| crystal | symmetry | case | method | remark | theoretical band gap [eV] | observed |
|---|---|---|---|---|---|---|
| MoCrCl6 | R3 | - | HSE06 hybrid DFT | - | 2.61 | - |
| ScTl3F6 | C2/m | ISPIN = 1 | r2SCAN meta-GGA | - | 4.09 | - |
| Os5V3Si | P-31m | - | r2SCAN meta-GGA | - | 0.00 | - |
| LuCsI2Cl2 | P2/c | - | HSE06 hybrid DFT | - | 4.68 | - |
| TaScSr2N4 | P2/m | - | HSE06 hybrid DFT | - | 0.63 | - |
| Be2NiCo | F-43m | - | r2SCAN meta-GGA | - | 0.00 | - |
| CdI2 | R-3m | - | HSE06+D3 | - | 3.25 | CdI2 (hexagonal): band gap 3.47 eV |
| Co8O16As3 | P-1 | - | r2SCAN+U | - | 0.58 | - |
| B1 TiC | - | - | r2SCAN meta-GGA | - | 0.00 | - |
| MoSrBa2O6 | P2_1/c | - | HSE06 hybrid DFT | - | 3.60 | - |
| half-Heusler ZrFeTe | - | - | HSE06 hybrid DFT | - | 1.79 | - |
| MgPr2O4 | Pbam | - | r2SCAN meta-GGA | 4f levels left out | 2.72 | - |
| TlLuHgSe3 | Cmcm | - | HSE06 hybrid DFT | - | 2.06 | - |
| ErS2 | Pnma | - | HSE06 hybrid DFT | 4f levels left out | 0.00 | - |
| LaCo4B | Cmmm | no spin | r2SCAN meta-GGA | - | 0.00 | - |
| SnO2 | Imm2 | - | HSE06 hybrid DFT | - | 2.24 | SnO2 (P42/mnm): band gap 3.5 eV (n-type electrode) |
| Ca2BiVO6 | Cmc21 | - | HSE06 hybrid DFT | - | 4.21 | - |
| ZnO | F-43m | - | HSE06 hybrid DFT | - | 2.41 | band gap 3.27 eV (zinc blende) |
| Ti3N4 | C2/m | - | r2SCAN meta-GGA | - | 0.55 | Ti3N4 (phase not stated): optical gap 0.93 eV |
| BeMn4Se5 | I-4 | - | HSE06 hybrid DFT | - | 3.14 | - |
| InY3 | Pm-3m | - | r2SCAN meta-GGA | - | 0.00 | - |
| K3P | P6_3/mmc | - | an optimally tuned hybrid | - | 1.21 | - |
| AuKTe2 | P4/mbm | - | DD-r2SCANH with spin-orbit coupling | - | 1.22 | - |
| Ga2Sr3As4 | C2/c | - | HSE06 hybrid DFT | - | 1.35 | - |